Calculated properties

Formula; System; Functional; Remark; Result
F-covered α-cristobalite SiO2(101), 4.9 F per nm²; ligand transfer F* + CH3COOH → CH3COO* + HF, which hands CH3COO to a top Si atom (originally bonded to 3 O and 1 F), periodic surface cell, 1.63 nm² in area; ωB97M-V//r²SCAN+rVV10; not checked against measurements; "E_ads before reaction (negative = bound) -0.53 eV; ΔE (separated reactants → separated products) 0.44 eV; energy of the adsorbed products relative to the separated reactants, before desorption -0.06 eV; energy to desorb the gaseous product 0.50 eV"
bare Ge(001)-(2×1) surface, biaxial strain −1.5%; reaction SiH3CH3(g) → SiH2CH3* + H* (dissociative adsorption) at the two atoms of one dimer (bare Ge and bare Ge), slab model with a 2.48 nm² lateral cell; HSE06-D3(BJ)//r²SCAN+rVV10; not checked against measurements; "E_ads before reaction (negative = bound) -0.63 eV; product energy referenced to the separated reactants -1.68 eV"
Si(111) surface with each topmost Si atom bonded to one H atom; etch step (*Si)SiI3 + HI(g) → *SiH + SiI4(g) (HI breaking the last Si-Si back bond), simulation box with 1.15 nm² in-plane area; r²SCAN+rVV10; not checked against measurements; "adsorption energy E_ads before reaction (negative = exothermic) -0.23 eV; ΔE_rxn with reactants and products at infinite separation -0.35 eV"